First-principles data

Co-Pd compound Co3Pd2 (space group No. 12), (001) face, 4.1 Å thick by PBEsol => mean nearest-neighbor separation 2.403 Å, height difference between the highest and lowest nuclei in the film 3.218 Å, closest atom–atom distance 2.327 Å